Rb4NaCuO2Se (space group P4/mmm)
functional: DFT-HSE06
calculated smallest direct gap: 2.30 eV
bandgap calculated with spin–orbit coupling (SOC): 2.25 eV

Ti3RhC2 (space group P63/mmc)
functional: DFT-r2SCAN
average QTAIM charge of Ti: 1.65 e
average QTAIM charge of Rh: -1.14 e
average QTAIM charge of C: -1.90 e

C11H17N5S2 (space group P-1)
functional: r²SCAN+rVV10
energy offset between the first and second valence bands: 0.00 eV

Sc6FeAg2 (space group Amm2)
functional: DFT-r2SCAN
Sc–Fe nearest-neighbor distance: 2.62 angstrom
Sc–Ag nearest-neighbor distance: 2.88 angstrom

Sc4Pd3Au (space group R-3m)
functional: DFT-r2SCAN
shear modulus μ: 38.3 GPa
elastic modulus: 104 GPa
Poisson ratio: 0.36
density: 7.91 g/cm^3
B: 119 GPa
universal anisotropy index A^U: 0.04

K3Na2TlF9 (space group P-3m1)
functional: DFT-r2SCAN
V/N: 16 Å3/atom

LaYNi4Ga2 (space group P-6m2)
functional: DFT-r2SCAN
elastic constant C11: 189 GPa
elastic constant C12: 83.0 GPa
elastic constant C13: 55.7 GPa
elastic constant C33: 117 GPa
elastic constant C44: 22.4 GPa

HfPd4Zn3 (space group Pmma)
functional: DFT-r2SCAN
principal EFG component V_zz at the Hf site: -8.02 ×10²¹ V/m²
electric field gradient asymmetry η at the hafnium nucleus: 0.73
magnitude of C_Q(Hf): 654 MHz
highest NQR transition frequency for Hf: 132 MHz

NaSrAmWO6 (space group Cm)
functional: DFT-r2SCAN
V/N: 13 Å3/atom

Ce2CoIn8 (space group P4/mmm)
functional: DFT-r2SCAN
average atomic basin volume of cerium from Bader analysis: 22.3 Å3
average atomic basin volume of cobalt from Bader analysis: 16.4 Å3
average atomic basin volume of indium from Bader analysis: 25.6 Å3

Y2Ru (space group P-62m)
functional: DFT-r2SCAN
average atomic basin volume of yttrium from Bader analysis: 17.7 Å3
average atomic basin volume of ruthenium from Bader analysis: 36.2 Å3

Cr3Mn (space group P4/mmm)
functional: DFT-r2SCAN
V/N: 13 Å3/atom

Na2TiWO6 (space group P4mm)
functional: DFT-r2SCAN
non-SOC r2SCAN band gap: 1.94 eV

PrAs (space group P4/mmm)
functional: r²SCAN+rVV10
principal EFG component V_zz at the As site: 17.3 ×10²¹ V/m²
electric field gradient asymmetry η at the arsenic nucleus: 0.00
magnitude of C_Q(As): 130 MHz
highest NQR transition frequency for As: 65.0 MHz

C14H24CuN2O10S4 (space group P-1)
functional: r²SCAN+rVV10
magnetic moment: 0.0 μB/atom

Ba7SrAu3 (space group Cm)
functional: r²SCAN+rVV10
product of resistivity and electron mean free path along the least favourable axis: 50.3 ×10⁻¹⁶ Ω m²
transport spin polarization: -18 %

Sr2Zn3In (space group Cm)
functional: DFT-r2SCAN
DOS at E_F: 0.45 per eV per atom

La2InGaO6 (space group P21/c)
functional: r²SCAN shifted to the HSE06 gap
static index of refraction (electronic only): 2.06
high-frequency dielectric constant: 4.23
n(589 nm): 2.10
optical birefringence (λ → ∞): 0.026
birefringence at a wavelength of 589 nm: 0.027
Abbe no.: 38

Cs3CeEr3Se8 (space group R-3m)
functional: r²SCAN+rVV10
Er–Se nearest-neighbor distance: 2.84 angstrom
Ce–Se nearest-neighbor distance: 2.86 angstrom
Cs–Se nearest-neighbor distance: 3.58 angstrom

Pb2In2Si2O9 (space group Pna21)
functional: DFT-r2SCAN
formation energy per atom: -2.2 eV atom⁻¹

Y4C2PH (space group Cmcm)
functional: DFT-r2SCAN
V/N: 18 Å3/atom

NaFeN (space group P21/c)
functional: DFT-r2SCAN
formation energy per atom: -0.2 eV atom⁻¹

Zr6CON (space group P42nm)
functional: DFT-r2SCAN
number of electrons in occupied 4d states per Zr atom: 2.9
Zr 4d-band center vs. E_F (occupied states): -2.01 eV
number of electrons in occupied 2p states per C atom: 3.3
C 2p-band center vs. E_F (occupied states): -3.37 eV
number of electrons in occupied 2p states per O atom: 4.8
O 2p-band center vs. E_F (occupied states): -7.05 eV

LaRh2GeBi (space group P4/nmm)
functional: DFT-r2SCAN
bare plasma frequency ω_pl: 3.48 eV
RMS Fermi velocity: 4.36 ×10⁵ m/s
ρλ: 18.7 ×10⁻¹⁶ Ω m²
minimum plasma frequency: 1.55 eV
largest intraband plasma frequency: 4.12 eV
ρλ along the most favorable axis: 13.4 ×10⁻¹⁶ Ω m²